Simulation summary

1. Ge dangling bond (backed by two Si and one Ge) with N in place of the Ge near the interface of SiO2 on relaxed Si0.25Ge0.75(001), 1.4 Å deep in Si0.25Ge0.75, measured from interface 1: HSE06 hybrid DFT (remark: one site in one model) net spin moment of the cell at charge -2 0.00 Bohr magnetons, d(N–Si), shortest bond of the N atom, q = -2 1.657 Å, Q(N) from IAO analysis, charge state -2 -1.09 e
2. near-interface Al_Hf in an a-HfO2/a-Al2O3 stack, a-HfO2 side, 2.2 Å from interface 2, site with 6 O nearest neighbors: HSE06 hybrid DFT (remark: one site in one model) net spin moment of the cell at charge +1 0.00 Bohr magnetons, d(Al–O), shortest bond of the Al atom, q = +1 1.757 Å, Q(Al) from IAO analysis, charge state +1 1.28 e